First-principles data

In2GaPSb2 (I-4m2) was studied in PET-OMAD-S (machine-learned potential), where its compression modulus equals 50 GPa.

Cd$_2$ZnMgTeSe$_3$ (Cm, #8) was studied in GGA-PBEsol, where its compression modulus equals 49 GPa.

Within SevenNet-0 (machine-learned potential), Pd$_2$Co$_2$SrBa$_3$N$_2$ (Fmmm, #69) is found to have a compression modulus of 59 GPa.

ZnAlGaSe2STe (P1) was studied in GGA-PBEsol, where its compression modulus equals 42 GPa.

Within GGA-PBEsol, PtZr$_6$Si$_2$ (P-62m, #189) is found to have a compression modulus of 136 GPa.

Within GGA-PBEsol, TlBaLiSb$_2$ (I-4m2, #119) is found to have a compression modulus of 35 GPa.

Within HISS, PbTiSr$_2$O$_6$ (C2/m, #12) is found to have a compression modulus of 175 GPa.

Within GGA-PBEsol, InYCO (R-3m, #166) is found to have a compression modulus of 137 GPa.

Within PET-MAD-S 1.6 (machine-learned potential), trimolybdenum phosphide (Pm-3n, #223) is found to have a compression modulus of 229 GPa.

Mo$_2$SiGe$_3$ (Cm, #8) was studied in PET-OMAD-S (machine-learned potential), where its compression modulus equals 177 GPa.

Within PET-OMat-S (machine-learned potential), ScGe$_2$NbO$_8$ (I-4m2, #119) is found to have a compression modulus of 188 GPa.

Within HSE06 hybrid DFT, FeW$_3$ (Fm-3m, #225) (remark: not the ground state) is found to have a compression modulus of 262 GPa.